Simulation summary

At the r²SCAN level, PtS in P42/mmc (-0.75% biaxial strain in the (001) plane) shows a wavenumber of the lowest-lying optical phonon at the Brillouin zone centre (negative if imaginary) of 109.1 cm⁻¹.